| compound | system | theory | remark | result |
|---|---|---|---|---|
| amorphous Ga-Zn mixed oxide with a molar Ga-to-Zn ratio of 1:1 | O atom (bonded to 3 Ga at 1.89 to 1.94 Å), defect-free, quenched sample 8 | LAK on r2SCAN geometries | such values missed their lab check; a learned potential made the glass | quadrupole coupling C_Q of ¹⁷O 5.89 MHz |
| amorphous mixed oxide of indium, gallium and zinc in the atomic proportions 2:3:1 | O atom (bonded to 2 In and 1 Ga; 3.29 Å from the defect) at an O vacancy (charge 0; the missing O was bonded to 1 In and 2 Ga; nearest metals Ga at 1.6 Å, In at 1.7 Å, Ga at 2.8 Å, Ga at 3.2 Å and Ga at 3.6 Å) | r²SCAN | such values missed their lab check; a learned potential made the glass; includes a lasting rearrangement of the glass | quadrupole coupling C_Q of ¹⁷O 4.69 MHz; field-gradient asymmetry η 0.29 |
| amorphous In-Ga mixed oxide with a molar In-to-Ga ratio of 1:5 | O atom (bonded to 1 In and 2 Ga; 3.31 Å from the defect) at an O vacancy (charge 0; the missing O was bonded to 3 Ga; nearest metals Ga at 1.5 Å, Ga at 1.7 Å, Ga at 1.9 Å, Ga at 3.6 Å and Ga at 3.6 Å) | HSE06 on r2SCAN geometries | such values missed their lab check; a learned potential made the glass | quadrupole coupling C_Q of ¹⁷O 6.14 MHz |
| amorphous InGaZnO4 of low density (5.53 g/cm³) | O atom (bonded to 1 In, 1 Ga and 1 Zn; to 2 In, 1 Ga and 1 Zn without the defect; 3.57 Å from the defect) at an O vacancy with one H 2.7 Å away (charge -1; as H on metal; the missing O was bonded to 1 Ga and 2 Zn; the metals nearest to the vacant site are Ga at 1.4 Å, Zn at 1.8 Å, Ga at 2.9 Å, Zn at 3.4 Å and Ga at 3.7 Å) | r²SCAN | such values missed their lab check; a learned potential made the glass; metals trap two of the electrons, and in HSE06 such forms are almost never as stable as charge +1 | quadrupole coupling C_Q of ¹⁷O 3.91 MHz; field-gradient asymmetry η 0.72 |
| amorphous In-Ga-Zn oxide (In:Ga:Zn = 1:2:1) | O atom (bonded to 2 Ga and 1 Zn; 3.56 Å from the defect) at an O vacancy holding one H (charge +1; as H on metal; the missing O was bonded to 1 In and 2 Ga; nearest metals Ga at 1.8 Å, Ga at 2.2 Å, In at 3.3 Å, In at 3.4 Å and Ga at 3.5 Å) | LAK on r2SCAN geometries | such values missed their lab check; a learned potential made the glass | quadrupole coupling C_Q of ¹⁷O 4.81 MHz |
| am-Ga2O3 | O atom (bonded to 3 Ga; 3.15 Å from the defect) at an O vacancy holding two H (charge +2; as one H on metal and a hydroxyl; the missing O was bonded to 3 Ga; nearest metals Ga at 1.8 Å, Ga at 1.8 Å, Ga at 2.3 Å, Ga at 2.9 Å and Ga at 3.3 Å) | r²SCAN | such values missed their lab check; a learned potential made the glass | quadrupole coupling C_Q of ¹⁷O 5.88 MHz; field-gradient asymmetry η 0.51 |
| amorphous mixed oxide of indium, gallium and zinc in the atomic proportions 3:2:1 | O atom (bonded to 1 In and 3 Ga; to 3 Ga without the defect; 2.89 Å from the defect) at an O vacancy holding one H (charge -1; as H on metal; the missing O was bonded to 2 In and 2 Ga; nearest metals Ga at 1.6 Å, In at 2.1 Å, Ga at 2.2 Å, In at 2.8 Å and Zn at 3.4 Å) | r²SCAN | such values missed their lab check; a learned potential made the glass; it may ionize in a larger cell; metals trap two of the electrons, and in HSE06 such forms are almost never as stable as charge +1 | quadrupole coupling C_Q of ¹⁷O 4.45 MHz; field-gradient asymmetry η 0.58 |
| amorphous mixed oxide of indium, gallium and zinc in the atomic proportions 3:1:1 | O atom (bonded to 3 In and 1 Zn at 1.95 to 2.28 Å), defect-free, quenched sample 6 | r2SCAN with semicore states | such values missed their lab check; a learned potential made the glass | quadrupole coupling C_Q of ¹⁷O 2.33 MHz |
| amorphous In-Ga mixed oxide with a molar In-to-Ga ratio of 2:1 | O atom (bonded to 3 In and 1 Ga; 2.78 Å from the defect) at an O vacancy (charge 0; the missing O was bonded to 1 In and 2 Ga; nearest metals Ga at 1.5 Å, In at 2.1 Å, Ga at 2.1 Å, In at 3.0 Å and In at 3.5 Å) | LAK on r2SCAN geometries | such values missed their lab check; a learned potential made the glass | quadrupole coupling C_Q of ¹⁷O 2.03 MHz |
| amorphous In-Ga-Zn oxide (In:Ga:Zn = 4:1:1) | O atom (bonded to 3 In; 2.86 Å from the defect) at an O vacancy holding one H (charge +1; as H on metal; the missing O was bonded to 3 In; nearest metals In at 2.1 Å, In at 2.2 Å, In at 2.2 Å, In at 3.0 Å and In at 3.5 Å) | LAK on r2SCAN geometries | such values missed their lab check; a learned potential made the glass; the sign means little, as η is near 1 | quadrupole coupling C_Q of ¹⁷O 3.37 MHz |
| amorphous In-Zn mixed oxide with a molar In-to-Zn ratio of 1:3 | O atom (bonded to 2 In and 3 Zn; 3.40 Å from the defect) at an O vacancy (charge 0; the missing O was bonded to 1 In and 3 Zn; nearest metals Zn at 1.6 Å, Zn at 1.8 Å, Zn at 1.8 Å, In at 2.6 Å and Zn at 3.1 Å) | LAK on r2SCAN geometries | such values missed their lab check; a learned potential made the glass | quadrupole coupling C_Q of ¹⁷O -1.77 MHz |
| amorphous In-Zn oxide (In:Zn = 1:2) | O atom (bonded to 1 In and 2 Zn; to 1 In and 3 Zn without the defect; 1.48 Å from the defect) at interstitial H (charge +1; as a hydroxyl; nearest metals Zn at 2.3 Å, Zn at 2.4 Å, Zn at 2.5 Å, In at 2.6 Å and Zn at 2.7 Å) | LAK on r2SCAN geometries | such values missed their lab check; a learned potential made the glass; includes a lasting rearrangement of the glass | quadrupole coupling C_Q of ¹⁷O 2.64 MHz |
| amorphous mixed oxide of indium, gallium and zinc in the atomic proportions 1:3:2 | O atom (bonded to 1 In, 2 Ga and 1 Zn; to 1 In, 1 Ga and 1 Zn without the defect; 2.65 Å from the defect) at interstitial H (charge -1; as H on metal; nearest metals Zn at 1.7 Å, Zn at 1.7 Å, Ga at 2.6 Å, Ga at 3.0 Å and Zn at 3.6 Å) | HSE06 on r2SCAN geometries | such values missed their lab check; a learned potential made the glass; usually not the lowest form at this charge | quadrupole coupling C_Q of ¹⁷O 2.55 MHz |
| amorphous mixed oxide of indium, gallium and zinc in the atomic proportions 1:4:1 | O atom (bonded to 1 In and 2 Ga; 2.70 Å from the defect) at an O vacancy holding one H (charge +1; as H on metal; the missing O was bonded to 3 Ga and 1 Zn; nearest metals Ga at 1.8 Å, Ga at 2.0 Å, Ga at 2.4 Å, Zn at 2.6 Å and Ga at 3.6 Å) | r²SCAN | such values missed their lab check; a learned potential made the glass | quadrupole coupling C_Q of ¹⁷O 5.70 MHz; field-gradient asymmetry η 0.13 |
| amorphous In-Zn mixed oxide with a molar In-to-Zn ratio of 5:1 | O atom (bonded to 4 In at 2.12 to 2.38 Å) (the higher in coupling of 2 such), defect-free, quenched sample 7 | r2SCAN with semicore states | such values missed their lab check; a learned potential made the glass | quadrupole coupling C_Q of ¹⁷O -1.26 MHz |
| amorphous Ga-Zn mixed oxide with a molar Ga-to-Zn ratio of 1:5 | O atom (bonded to 1 Ga and 2 Zn; 3.60 Å from the defect) at interstitial H (charge -1; as H on metal; nearest metals Zn at 1.6 Å, Ga at 1.7 Å, Ga at 3.1 Å, Zn at 3.2 Å and Zn at 3.4 Å) | r²SCAN | such values missed their lab check; a learned potential made the glass; usually not the lowest form at this charge | quadrupole coupling C_Q of ¹⁷O 4.11 MHz; field-gradient asymmetry η 0.68 |